Simulation summary

When electron carriers in orthorhombic Sn2Ti3O10 (Cmm2, orthorhombic) is calculated with r²SCAN+SOC, the Seebeck coefficient (1e+18 cm⁻³ doping, 300 K) is -517 uV/K, the Seebeck coefficient (1e+19 cm⁻³ doping, 300 K) is -321 uV/K, the Seebeck coefficient (1e+20 cm⁻³ doping, 300 K) is -143 uV/K and the Seebeck coefficient (1e+21 cm⁻³ doping, 300 K) is -50 uV/K.
When hole-type charge carriers in tetragonal ZnLa2BaO5 (I4/mcm, tetragonal) is calculated with r²SCAN+SOC, the Seebeck coefficient (1e+18 cm⁻³ doping, 300 K) is 556 uV/K, the Seebeck coefficient (1e+19 cm⁻³ doping, 300 K) is 362 uV/K, the Seebeck coefficient (1e+20 cm⁻³ doping, 300 K) is 192 uV/K and the Seebeck coefficient (1e+21 cm⁻³ doping, 300 K) is 73 uV/K.
When electrons in BaLa2Ti3O10 (Cmcm) is calculated with r²SCAN+SOC, the Seebeck coefficient (1e+18 cm⁻³ doping, 300 K) is -481 uV/K, the Seebeck coefficient (1e+19 cm⁻³ doping, 300 K) is -283 uV/K, the Seebeck coefficient (1e+20 cm⁻³ doping, 300 K) is -93 uV/K and the Seebeck coefficient (1e+21 cm⁻³ doping, 300 K) is -33 uV/K.
We ran HSE06+SOC on holes in Ba3WO6 (C2/m) and found that its Seebeck coefficient (1e+18 cm⁻³ doping, 300 K) is 578 uV/K, its Seebeck coefficient (1e+19 cm⁻³ doping, 300 K) is 381 uV/K, its Seebeck coefficient (1e+20 cm⁻³ doping, 300 K) is 193 uV/K and its Seebeck coefficient (1e+21 cm⁻³ doping, 300 K) is 77 uV/K.
We ran HSE06+SOC on electron carriers in orthorhombic ordered W0.5Mo0.5Se2 (Cmm2, orthorhombic) and found that its Seebeck coefficient (1e+18 cm⁻³ doping, 300 K) is -531 uV/K, its Seebeck coefficient (1e+19 cm⁻³ doping, 300 K) is -337 uV/K, its Seebeck coefficient (1e+20 cm⁻³ doping, 300 K) is -167 uV/K and its Seebeck coefficient (1e+21 cm⁻³ doping, 300 K) is -71 uV/K.
When hole-type charge carriers in monoclinic InSbSe (Cm, monoclinic) is calculated with HSE06+SOC, the Seebeck coefficient (1e+18 cm⁻³ doping, 300 K) is 484 uV/K, the Seebeck coefficient (1e+19 cm⁻³ doping, 300 K) is 291 uV/K, the Seebeck coefficient (1e+20 cm⁻³ doping, 300 K) is 132 uV/K and the Seebeck coefficient (1e+21 cm⁻³ doping, 300 K) is 35 uV/K.
When hole-type charge carriers in monoclinic As2Se2S (C2/m, monoclinic) is calculated with HSE06+SOC, the Seebeck coefficient (1e+18 cm⁻³ doping, 300 K) is 521 uV/K, the Seebeck coefficient (1e+19 cm⁻³ doping, 300 K) is 326 uV/K, the Seebeck coefficient (1e+20 cm⁻³ doping, 300 K) is 161 uV/K and the Seebeck coefficient (1e+21 cm⁻³ doping, 300 K) is 55 uV/K.
We ran HSE06+SOC on hole-type charge carriers in rhombohedral SrNb2O11P2 (R-3m, rhombohedral) and found that its Seebeck coefficient (1e+18 cm⁻³ doping, 300 K) is 750 uV/K, its Seebeck coefficient (1e+19 cm⁻³ doping, 300 K) is 551 uV/K, its Seebeck coefficient (1e+20 cm⁻³ doping, 300 K) is 353 uV/K and its Seebeck coefficient (1e+21 cm⁻³ doping, 300 K) is 154 uV/K.
When electron carriers in cubic TaTl3S4 (I-43m, cubic) is calculated with r²SCAN+SOC, the Seebeck coefficient (1e+18 cm⁻³ doping, 300 K) is -497 uV/K, the Seebeck coefficient (1e+19 cm⁻³ doping, 300 K) is -301 uV/K, the Seebeck coefficient (1e+20 cm⁻³ doping, 300 K) is -128 uV/K and the Seebeck coefficient (1e+21 cm⁻³ doping, 300 K) is -51 uV/K.
When electron carriers in hexagonal Tl2Ba (P63/mmc, hexagonal) is calculated with HSE06+SOC, the Seebeck coefficient (1e+18 cm⁻³ doping, 300 K) is -12 uV/K, the Seebeck coefficient (1e+19 cm⁻³ doping, 300 K) is -13 uV/K, the Seebeck coefficient (1e+20 cm⁻³ doping, 300 K) is -27 uV/K and the Seebeck coefficient (1e+21 cm⁻³ doping, 300 K) is -48 uV/K.
We ran HSE06+SOC on hole-type charge carriers in cubic V2ZrO7 (Pa-3, cubic) (remark: The holes are so heavy that they may hop rather than move in bands, which the calculation assumes) and found that its Seebeck coefficient (1e+18 cm⁻³ doping, 300 K) is 774 uV/K, its Seebeck coefficient (1e+19 cm⁻³ doping, 300 K) is 576 uV/K, its Seebeck coefficient (1e+20 cm⁻³ doping, 300 K) is 377 uV/K and its Seebeck coefficient (1e+21 cm⁻³ doping, 300 K) is 177 uV/K.
When electron carriers in hexagonal SrAs (P-62m, hexagonal) is calculated with r²SCAN+SOC (remark: The undoped crystal's own electrons and holes change the coefficient by 10 μV/K or more up to 10¹⁹ per cm³ at 600 K and up to 10¹⁹ at 900 K, and the second set's often at heavier doping and lower temperature too. Those values hang on the gap, and on giving electrons and holes the same relaxation time. r2SCAN usually makes a gap too narrow. HSE06 gives these bands a gap of 0.55 eV), the Seebeck coefficient (1e+18 cm⁻³ doping, 300 K) is -398 uV/K, the Seebeck coefficient (1e+19 cm⁻³ doping, 300 K) is -213 uV/K, the Seebeck coefficient (1e+20 cm⁻³ doping, 300 K) is -82 uV/K and the Seebeck coefficient (1e+21 cm⁻³ doping, 300 K) is -36 uV/K.